First-principles data

## scheelite-type LiLuF$_{4}$
PBEsol results
ΔE$_{f}$: -3.72 eV atom⁻¹

## ZnGeSbAs (space group No. 24)
vdW-DF3-opt2 results
ΔE$_{f}$: -0.03 eV atom⁻¹

## Co$_{2}$Ge$_{3}$O$_{8}$ (space group No. 12)
HSE06 results
ΔE$_{f}$: -1.65 eV atom⁻¹

## SnPb5SeTe3S2 (space group Pm)
HSE06 results
ΔE$_{f}$: -0.45 eV atom⁻¹

## BeCd$_{3}$Te$_{4}$ (space group No. 215)
r²SCAN-L results
ΔE$_{f}$: -0.48 eV atom⁻¹

## Ti$_{2}$NbC$_{2}$N (space group No. 107)
HSE06 results
remark: doubtful: it includes the strain energy of another functional's geometry
ΔE$_{f}$: -1.18 eV atom⁻¹

## ordered TlBr$_{0.8}$I$_{0.2}$ (space group No. 12)
HSE06 results
ΔE$_{f}$: -0.94 eV atom⁻¹

## Zr4SiC2P (space group P-6m2)
HSE06 results
remark: doubtful: it includes the strain energy of another functional's geometry
ΔE$_{f}$: -1.07 eV atom⁻¹

## Au$_{3}$Cu (space group No. 166)
LDA results
remark: doubtful: it includes the strain energy of another functional's geometry
ΔE$_{f}$: 0.04 eV atom⁻¹
measured: Au3Cu (phase not stated): formation enthalpy -16.1 kJ/mol (298 K)

## Co$_{2}$NiAl$_{3}$ (space group No. 123)
MACE-MPA-0 (machine-learned potential) results
ΔE$_{f}$: -0.62 eV atom⁻¹

## Ba$_{6}$Se$_{3}$S$_{2}$ (space group No. 5)
PET-OMAD-S (machine-learned potential) results
ΔE$_{f}$: -1.84 eV atom⁻¹

## La$_{6}$SbTe$_{3}$S$_{2}$ (space group No. 12)
PET-OMat-S (machine-learned potential) results
ΔE$_{f}$: -1.72 eV atom⁻¹

## Ba$_{4}$GeTeBr$_{2}$ (space group No. 10)
SCAN results
remark: doubtful: it includes the strain energy of another functional's geometry
ΔE$_{f}$: -1.72 eV atom⁻¹

## Ba$_{2}$FeCu$_{3}$Ga$_{10}$ (space group No. 8)
HSE06 results
ΔE$_{f}$: -0.19 eV atom⁻¹

## Ta$_{3}$Nb$_{4}$C$_{3}$N$_{4}$ (space group No. 156)
PET-OMat-S (machine-learned potential) results
ΔE$_{f}$: -0.82 eV atom⁻¹

## InTaO$_{4}$ (space group No. 65)
OFR2 results
remark: doubtful: it includes the strain energy of another functional's geometry
ΔE$_{f}$: -2.42 eV atom⁻¹